| Crystal | Case | Theory | Remark | net charge on O from ground-state IAO population analysis [e] |
|---|---|---|---|---|
| SiO2 on (001)-oriented Si | O atom (bonded to 2 Si at 1.64 to 1.66 Å with an angle of 144°; 3.7 Å from the defect's centre; 0.4 Å into the Si from the interface) at a Si dangling bond (backed by three Si, a model of the Pb1 centre) with added S (charge +1; at the interface) in a stack | HSE06 | one small model of the interface | -0.89 |
| amorphous HfO2 film on amorphous In2O3 | O atom (bonded to 1 N at 1.22 Å and 1 In at 2.35 Å with an angle of 102°; bonded to the added N; 4.2 Å into the amorphous In2O3 from the interface) at an O vacancy with 2 N in place of 2 O beside it (charge +6; 1.3 Å into the amorphous In2O3 from the interface) in a stack | HSE06 | one small model of the interface; includes a wider rearrangement of the stack; an unsure alignment; atoms move off their sites | -0.26 |